Simulation summary

r²SCAN + one-dimensional multiphonon theory with HSE06 coupling run on 4H-silicon carbide, vacant silicon site neighboring a fluorine interstitial defect, on the hexagonal site of Si, net spin 0 μB at charge +1 and 1 μB at charge 0 (remark: the same atoms are lower as another defect; the spin is unsure; such values missed their lab check badly, and real capture can be far faster) finished: direct multiphonon capture cross-section at 300 K (hole capture at charge 0) = 1.8e-15 cm²
HSE06 + one-dimensional multiphonon theory run on monoclinic zirconium dioxide, zinc dopant on a zirconium site, net spin 1 μB at charge -1 and 0 μB at charge -2 (remark: one charge is never the lowest (negative U); the host also self-traps holes; from an extrapolated curve; other routes probably dominate; such values missed their lab check badly, and real capture can be far faster) finished: direct multiphonon capture cross-section at 300 K (hole capture at charge -2) = 1.2e-14 cm², direct multiphonon capture cross-section at 150 K (hole capture at charge -2) = 2.7e-14 cm², direct multiphonon capture cross-section at 450 K (hole capture at charge -2) = 6.9e-15 cm², direct multiphonon capture coefficient at 300 K (hole capture at charge -2) = 7.5e-08 cm³/s, activation energy of the capture cross-section near 300 K (hole capture at charge -2) = -0.03 eV